First-principles data

NbWSbP in #44 by hybrid DFT (HSE06) => calculated VBM–CBM gap 0.00 eV
TiCoPtGa in #119, at 2 GPa by DFT (r2SCAN) (remark: without LO-TO splitting) => maximum zone-center phonon frequency (no LO-TO splitting) 293 cm^-1
Ta2Mo in Cmcm by rev-vdW-DF2 => cell volume per atom 17.1 Å^3/atom
AgAlSnTe3S in #1 by DFT (PBEsol) (remark: doubtful) => static dielectric constant ε_0 15.0
Y2Ir2Ga in #71 by DFT (PBEsol) => electronic density of states near the Fermi level (within about 0.2 eV) 0.569 states/eV per atom, arithmetic mean of the Voigt and Reuss shear moduli 43.78 GPa, polycrystalline Young's modulus (Hill) 118.6 GPa, Hill-averaged Poisson ratio 0.355, longitudinal wave speed c_L in a polycrystal 4.266 km/s, S-wave velocity of the polycrystalline material 2.024 km/s
In3AlP2As2 in Amm2 by hybrid DFT (HSE06) => cell length a 4.159 Å, unit-cell parameter b 8.348 Å, unit-cell parameter c 11.80 Å, ρ 4.730 g/cc, mean NN distance 2.498 Å, shortest center-to-vertex distance in the P coordination polyhedron 2.455 Å
ScNi2Ge2 in #139 by DFT (PBEsol) => ρ 6.968 g/cc, mean NN distance 2.440 Å, cell length a 3.860 Å, unit-cell parameter c 9.842 Å, mean bond length between the Ge site and its 5 nearest neighbours 2.324 Å
NaAgCdGeSe4 in #82 by hybrid DFT (HSE06) (remark: doubtful: it includes the strain energy of another functional's geometry) => ΔH_mix relative to Na2CdGeSe4 (I-4) and Ag2CdGeSe4 (I-4) -10.56 meV per atom
Sc2Si3 in #43 by vdW-DF-cx (remark: doubtful: it includes the strain energy of another functional's geometry) => ΔE_f -0.68 eV per atom
Sc3CoIn2 in #123, -1.2% biaxial strain in the (110) plane by DFT (r2SCAN) => spin polarization near the Fermi level 6.18 %, maximum atom-resolved spin moment 1.556 Bohr magnetons, ΔE vs. the undeformed cell 3.161 meV per atom, ⟨σ_∥⟩ (tension positive) -2.151 GPa
ordered CuIn0.5Ga0.5S2 in #82 by r2SCAN+D3(BJ) (remark: doubtful: it includes the strain energy of another functional's geometry) => ΔE_f -0.71 eV per atom
InGaSe3 in #11 by rVV10 => arithmetic mean of the Voigt and Reuss shear moduli 9.18 GPa, polycrystalline Young's modulus (Hill) 24.71 GPa, Hill-averaged Poisson ratio 0.347